Calculated properties

Task: estimate the r2SCAN result for orthorhombic CN4Nb4Ta (Amm2) (+0.75% shear, axes [010] and [100]).
Answer: density of states within about 0.2 eV of the Fermi level 0.311 states/eV per atom, energy relative to the unstrained cell 0.376 meV/atom and shear stress 1.462 GPa

Task: estimate the r2SCAN result for orthorhombic Cu2MnSn (Cmcm) (-2.25% biaxial strain parallel to (100), zero out-of-plane strain).
Answer: density of states within about 0.2 eV of the Fermi level 0.397 states/eV per atom, spin polarisation near the Fermi level -29.92 %, largest spin moment on one atom 3.813 μB, energy relative to the unstrained cell 12.77 meV/atom and mean in-plane stress, positive in tension -6.188 GPa
When unstrained Cu2MnSn (Heusler, Fm-3m) is measured, the ordered moment is 4.1 μB (for Mn).